DFT results

[DFT (PBEsol)] PbSrTi2O6 (P4mm): lowest optical phonon at the zone centre (negative if imaginary) = -68.75 cm⁻¹, mean electronic relative permittivity = 6.995, long-wavelength refractive index (mean over directions) = 2.645, birefringence (extraordinary less ordinary index) = -0.118 [lab value: Pb0.5Sr0.5TiO3 (alloy): refractive index = 2.27 (film, at 532 nm)]
[DFT (PBEsol)] Ag2PbAsI (P3m1), -1.5% isotropic strain within the (0001) plane: lowest optical phonon at the zone centre (negative if imaginary) = 35.33 cm⁻¹